low-density amorphous structure of InGaZnO4 at 4.75 grams per cubic centimetre, O atom (bonded to 2 In and 2 Ga at 1.88 to 2.41 Å), pristine, quenched model 6 / r2SCAN with semicore states (remark: such values missed their lab check; a learned potential made the glass) / quadrupole coupling C_Q of ¹⁷O -3.05 MHz
polar orthorhombic (Pca21) ZrO2 with uncompensated vacancies on 3.12% of the O sites, (001) film at 0% biaxial strain, Zr32O62 cell, single domain, axis 1 the long one and 3 along the polarization as counted from fluorite / DFT (r2SCAN) (remark: not checked against measurements) / elastic constant C11 353 GPa / elastic constant C22 371 GPa / elastic constant C33 344 GPa / elastic constant C23 118 GPa / elastic constant C13 103 GPa / elastic constant C12 139 GPa
TiN(111) covered by 2/3 ML O + 1/3 ML OH, both on the N sites that continue the bulk lattice, surface O atom (bonded to 3 Ti; accepting an H bond from N; 0.1 Å below the adsorbate-free surface's top heavy atom) beside reacted HNMe2 (turned into C2H8N (with H from the slab, with no bond to the surface)), surface coverage 1.08 nm⁻² / r2SCAN+rVV10 (remark: an idealized termination; other products may be lower) / shortest bond length O-Ti 2.00 Å / longest bond length O-Ti 2.05 Å / hydrogen-bond length from H to its acceptor (accepted from N) 1.56 Å
reaction Hf(N(CH3)2)2* → Hf(CH3NCH2)(N(CH3)2)* + H* on Hf/N-terminated HfN(100) / r2SCAN+rVV10//rev-vdW-DF2 (remark: the same calculation in rev-vdW-DF2 missed its lab check; the program warned about an electronic state; the barrier may be too low, as DFT didn't follow the whole path) / activation barrier from the adsorbed reactant 0.57 eV
Mo(110)-(2×1) with 0.5 ML of O in threefold hollow sites, surface Mo atom (bonded to 2 O and 10 Mo, and to F of the adsorbate; 1.1 Å below the adsorbate-free surface's top heavy atom) beside the adsorbed product of the step WF6 → WF5* + F*, surface coverage 0.89 nm⁻² / r2SCAN+rVV10 (remark: the product may have lower forms) / shortest bond length Mo-O 2.03 Å / longest bond length Mo-O 2.05 Å / shortest bond length Mo-Mo 2.67 Å / longest bond length Mo-Mo 3.19 Å / bond length Mo-F (to the adsorbate) 2.29 Å
amorphous SiO2 with 4.1×10¹⁴ OH/cm², reaction O-H* + RuCp2 → O-Ru(C5H5)* + CpH (RuCp2 = bis(cyclopentadienyl)ruthenium) at a full inhibitor layer of bis(dimethylamino)dimethylsilane (bound by SiMe2(NMe2)2 + H* → SiC4H12N* + C2H7N; 2.1 per nm²), less one molecule per cell,, 1.45 nm² surface unit cell, gas-phase pressure of 10 Pa / transition-state theory on r2SCAN+rVV10 (remark: not checked against measurements; one patch of a glass that a learned potential made; the reference layer relaxed to a lower form; the slab has a lower form; with estimated vibrations) / log10 of the net rate per site in s⁻¹, ignoring competing reactions (150 °C) -20.6 / log10 of the net rate per site in s⁻¹, ignoring competing reactions (250 °C) -16.8 / log10 of the net rate per site in s⁻¹, ignoring competing reactions (350 °C) -14.2
CH3CH2CH2CH/ScSi(010) (Sc/Si-terminated, axis convention c < a < b) / rev-vdW-DF2 (remark: the program warned about an electronic state) / shortest bond from adsorbate C to surface Si 1.95 Å / shortest bond from adsorbate C to surface Sc 2.44 Å / shortest bond from adsorbate H to surface Sc 2.28 Å / longest C-C bond length within the adsorbate 1.54 Å
bare Ru(0001) surface, reaction EtSH → C2H5S* + H* (EtSH = ethanethiol), supercell area of 1.01 nm² / RPBE//r2SCAN+rVV10 (remark: r2SCAN+rVV10 missed its lab check on barriers) / activation barrier (from the adsorbed state) 0.16 eV / transition-state energy (relative to the separated reactants) -0.54 eV
gaseous AlCl2(OH2), name: aquadichloroaluminium / ωB97M-V//ωB97X-D3(BJ) / Al 3s share of the orbital emptied by vertical ionization 43 % / Al 3p share of the orbital emptied by vertical ionization 24 % / Cl 3p share of the orbital emptied by vertical ionization 21 % / share of the orbital emptied by vertical ionization that lies outside the free atoms' occupied shells 7 % / root-mean-square radius of the orbital emptied by vertical ionization 1.8 Å
chlorine-terminated Ge(001)-2×1 surface, reaction SiH4(g) + Cl* → SiH3* + HCl(g) (exchange with a surface group; the two bonds swap partners) at a surface Ge atom, surface supercell of 2.56 nm² / ωB97M-V//r2SCAN+rVV10 (remark: not checked against measurements) / adsorption energy before reaction (negative if bound) -0.17 eV / reaction energy (from the separated reactants to the separated products) 0.10 eV / reaction energy (from the separated reactants to the adsorbed products, before desorption) -0.07 eV / desorption energy of the gaseous product 0.17 eV
gaseous WOCl4(OMe2) / PBE0-D3(BJ) / shortest W-O distance (centre to ligand) 1.664 Å / longest W-O distance (centre to ligand) 2.441 Å / W-Cl distance (centre to ligand) 2.299 Å / intrinsic atomic orbital charge on the central W 1.55 e / Bader charge on the central W 2.73 e
gaseous GaMe3(NMe3), name: trimethyl(trimethylamine)gallium / PBE0-D3(BJ)//ωB97X-D3(BJ) (remark: not checked against measurements) / vertical ionization energy 8.46 eV / adiabatic ionization energy 7.52 eV
amorphous Si3N4 with surface densities of 4.3 NH2 and 4.3 NH per nm², reaction RuCpEt(CO)2 → Ru(C5H5)Et(CO)* + CO (RuCpEt(CO)2 = dicarbonyl(cyclopentadienyl)(ethyl)ruthenium) at a full inhibitor layer of acetylacetone (enol) (bound by Hacac + NH2* → C5H7O2* + NH3; 3.4 per nm²), 1.16 nm² surface unit cell, gas-phase pressure of 10 Pa / transition-state theory on HSE06-D3(BJ)//r2SCAN+rVV10 (remark: not checked against measurements; a structure isn't fully relaxed; from a constrained structure, not a true saddle; its edge-sharing tetrahedra may be unusually reactive; one patch of a glass that a learned potential made; the slab has a lower form; with estimated vibrations) / log10 of the rate constant of the reaction from the adsorbed state in s⁻¹ (250 °C) -60.7
amorphous 2:1:2 indium-gallium-zinc oxide, O atom (bonded to 1 In, 1 Ga and 1 Zn; 2.83 Å from the defect) at an O vacancy holding one H (charge -1; as H on metal; the missing O was bonded to 2 In, 1 Ga and 1 Zn; nearest metals Zn at 1.9 Å, In at 2.0 Å, In at 2.5 Å, Ga at 2.6 Å and Zn at 3.2 Å) / LAK on r2SCAN geometries (remark: such values missed their lab check; a learned potential made the glass; metals trap two of the electrons, and in HSE06 such forms are almost never as stable as charge +1) / quadrupole coupling C_Q of ¹⁷O 4.48 MHz
gas-phase abstraction reaction of H atoms with MoBr4 to give MoBr3 and HBr / ωB97M-V//ωB97X-D3(BJ) / Eckart tunneling factor at the highest transition state (100 °C) 1.8 / Eckart tunneling factor at the highest transition state (200 °C) 1.4 / Eckart tunneling factor at the highest transition state (300 °C) 1.3 / Eckart tunneling factor at the highest transition state (400 °C) 1.2
bare TiSi2 (C54) (001), reaction SiMe2(NMe2)2 → C6H17N2Si* + H* (by C-H scission; SiMe2(NMe2)2 = bis(dimethylamino)dimethylsilane), supercell area of 1.57 nm² / RPBE//r2SCAN+rVV10 (remark: r2SCAN+rVV10 missed its lab check on barriers; the slab has a lower form) / activation barrier (from the adsorbed state) 1.20 eV / transition-state energy (relative to the separated reactants) 1.70 eV